Calculated properties

- Cd7Sb2Te4 [P4_2/nmc, tetragonal]: r2SCAN+rVV10 computed Eg (direct) 0.27 eV